* NaY2Hf4C2N5 [R-3m]: HSE06 calculated Eg 0.92 eV
* Zn6Ge5SiAs12 [I-4]: r2SCAN calculated Eg 0.76 eV
* PdGe2O6 [P42/mnm], temperature: 300: Boltzmann equation in PET-MAD, on a structure that the potential relaxed and DFT didn't relative coherence contribution to the lattice thermal conductivity at 300 K (BTE, machine-learned potential) 1.73 %, relative weight of the four-phonon channel in the scattering of phonons that carry heat, from MLIP-based Boltzmann transport at 300 K 5.3 %, MFP below which phonons contribute 50% of κ_lat at 300 K (ML potential, BTE) 60.6 nm, a-axis lattice thermal conductivity at 300 K (BTE, machine-learned potential) 28.32 W/(m K), κph,b (300 K, MLIP + BTE) 28.32 W/(m K), c-axis lattice thermal conductivity at 300 K from the Boltzmann transport equation with a machine-learned potential 37.93 W/(m K)
* Tl2Ba2Mg11Sb2F34 [P-1]: r2SCAN heat of formation -3.50 eV/atom
* NaAlAs4(102) surface [Pnma]: r2SCAN+rVV10 valence band maximum below the vacuum level 4.28 eV
* perovskite CaMoO3: r2SCAN optical transmission window width above the lowest-energy plasmon 1.35 eV, spectral bandwidth of optical hyperbolicity 1.04 eV, chroma √(a*² + b*²) 61, CIELAB L* 64, a* value 4, b* component in CIE L*a*b* color space 60
* TaCo4Ga3 [I4/mmm]: r2SCAN net spin moment 0.34 Bohr magnetons per atom
* HgSiO3 [R-3]: r2SCAN0, of the electrons alone, at long wavelengths birefringence magnitude 0.004, refractive index 1.632
* CsCuO [Cmcm]: r2SCAN+U calculated Eg^dir 1.71 eV
* In3GeO6 [R-3]: r2SCAN heat of formation -1.67 eV/atom
* TlNbO2F2 [Cc]: a fit to the RPA's screening (on r2SCAN's bands) screening wavenumber 1.26 Å⁻¹
* HgMo6S8 [R-3]: r2SCAN net spin moment 0.00 Bohr magnetons per atom